Calculated properties

Task: estimate the r2SCAN+rVV10 result for ScHf2Ge4VSe12 in Pm.
Answer: atomic volume 25.0 Å^3/atom